Simulation summary

According to r2SCAN meta-GGA, YHfGe<sub>2</sub>N<sub>5</sub> in P-42m has a magnetic moment per atom of 0.00 μB per atom.

At the r2SCAN meta-GGA level, ScAlTiO<sub>5</sub> in Cmc2<sub>1</sub> shows a magnetic moment per atom of 0.00 μB per atom.

At the r2SCAN meta-GGA level, Sc<sub>2</sub>MoN<sub>4</sub> in P4/nmm shows a magnetic moment per atom of 0.00 μB per atom.

At the r2SCAN meta-GGA level, Ti3MoMn4 in Im-3m shows a magnetic moment per atom of 0.17 μB per atom.

At the r2SCAN meta-GGA level, MnHfN<sub>2</sub> in Pna2<sub>1</sub> shows a magnetic moment per atom of 0.00 μB per atom.

According to r2SCAN+U+rVV10, Bi<sub>3</sub>Fe<sub>2</sub>SbO<sub>10</sub> in P2<sub>1</sub> has a magnetic moment per atom of 0.00 μB per atom.

At the r2SCAN meta-GGA level, Th<sub>3</sub>Mo<sub>2</sub>Os<sub>5</sub> in P-6m2 shows a magnetic moment per atom of 0.00 μB per atom.

At the r2SCAN meta-GGA level, In<sub>2</sub>RuO<sub>5</sub> in P-1 shows a magnetic moment per atom of 0.00 μB per atom.

According to r2SCAN meta-GGA, TiCoPd2 in P4/mmm has a magnetic moment per atom of 0.20 μB per atom.

At the r2SCAN meta-GGA level, Mn<sub>2</sub>FeS<sub>3</sub> in P6<sub>3</sub>/mcm shows a magnetic moment per atom of 0.00 μB per atom.

At the r2SCAN meta-GGA level, Li<sub>15</sub>PdTe<sub>8</sub> in F-43m shows a magnetic moment per atom of 0.04 μB per atom.

At the r2SCAN meta-GGA level, Pt<sub>3</sub>AgO in Pm (remark: the magnetic order is undecided) shows a magnetic moment per atom of 0.10 μB per atom.

According to r2SCAN meta-GGA, SrNiN in Cmcm has a magnetic moment per atom of 0.00 μB per atom.

At the DFT (PBEsol) level, FeCo<sub>2</sub>Os in Cmcm shows a magnetic moment per atom of 0.00 μB per atom.

At the r2SCAN meta-GGA level, NaWSi<sub>2</sub> in Cmcm shows a magnetic moment per atom of 0.00 μB per atom.

At the r2SCAN meta-GGA level, SrCoMnN2 in P2/c shows a magnetic moment per atom of 0.00 μB per atom.

According to r2SCAN meta-GGA, Ni18GaO38 in R-3 (remark: the magnetic order is undecided) has a magnetic moment per atom of 0.02 μB per atom.

According to r2SCAN+rVV10, Mg<sub>3</sub>TiSe<sub>5</sub> in C2/c has a magnetic moment per atom of 0.00 μB per atom.

At the r2SCAN meta-GGA level, CoNi<sub>4</sub> in R-3m shows a magnetic moment per atom of 0.96 μB per atom.

According to r2SCAN meta-GGA, BaOs<sub>2</sub>O<sub>6</sub> in P-31m has a magnetic moment per atom of 0.00 μB per atom.

At the r2SCAN+U level, Ni<sub>2</sub>HfO<sub>5</sub> in P2<sub>1</sub>/c (remark: the magnetic order is undecided) shows a magnetic moment per atom of 0.25 μB per atom.

According to r2SCAN+rVV10, Cu3CdSbS5 in Pnma has a magnetic moment per atom of 0.00 μB per atom.

According to r2SCAN meta-GGA, SrO<sub>2</sub> in Pa-3 has a magnetic moment per atom of 0.00 μB per atom.

According to r2SCAN meta-GGA, monoclinic MoO2 in P21/c has a magnetic moment per atom of 0.00 μB per atom.

At the r2SCAN+rVV10 level, KTlBr4 in I41/a shows a magnetic moment per atom of 0.00 μB per atom.

At the r2SCAN+U level, K2Mn3F9 in Cmmm shows a magnetic moment per atom of 1.00 μB per atom.

According to r2SCAN+rVV10, GeTeS in Cc has a magnetic moment per atom of 0.00 μB per atom.

At the r2SCAN meta-GGA level, NaAuHfO<sub>3</sub> in Cm shows a magnetic moment per atom of 0.00 μB per atom.

According to HSE06 hybrid DFT, tetragonal CuRh<sub>2</sub>O<sub>4</sub> has a magnetic moment per atom of 0.00 μB per atom.

According to r2SCAN meta-GGA, LaRhB in Amm2 has a magnetic moment per atom of 0.00 μB per atom.

At the r2SCAN meta-GGA level, Mo<sub>2</sub>Mn<sub>2</sub>C in Fd-3m shows a magnetic moment per atom of 0.45 μB per atom.

At the r2SCAN meta-GGA level, SrMnGe in P4/mmm shows a magnetic moment per atom of 0.00 μB per atom.